formula & space group & case & method & remark & result \\
\hline
orthorhombic YNiSi2 & Cmcm, orthorhombic & (131)-oriented surface, Ni termination above Si & r²SCAN & - & work function 4.04 eV \\
monoclinic Lu6Ge4O17 & P2/c, monoclinic & Lu interstitial (Lu_{i}), at the allowed chemical potentials that minimize its formation energy & r²SCAN with HSE06 band edges & further charges may be stable & formation energy with Fermi level at valence band top (charge +3) -5.25 eV; formation energy with Fermi level at valence band top (charge +2) -0.87 eV; formation energy with Fermi level at valence band top (charge +1) 1.93 eV \\
Cu2ZnGeTeS3 & Cm & (20-1) surface, ending in Zn over 2 S, from the bulk band edges & HSE06 & - & ionization potential 5.94 eV \\
monoclinic scandia & - & - & r²SCAN & - & nearest neighbours (Sc–O) 2.04 Å \\
C12H12Cl4Cu2N6 & C2/c & (110) surface, ending in H over H (out of CH2), N, H, CH (out of CH2), C and 2 C, from the bulk band edges & r²SCAN+rVV10 & - & electron affinity 4.16 eV \\
tetragonal BaNd2CoS5 & I4/mcm, tetragonal & (101)-oriented surface, half a layer of S termination above Nd, from the bulk band edges & r²SCAN & 4f levels left out & electron affinity 4.54 eV \\
tetragonal BaPdIn2Sn & I4mm, tetragonal & (101)-oriented surface, half a layer of Ba termination above In & r²SCAN & - & work function 2.51 eV \\
Sr2FeO4 & I4/mmm & - & r²SCAN+U & - & net moment 0.57 μB per atom \\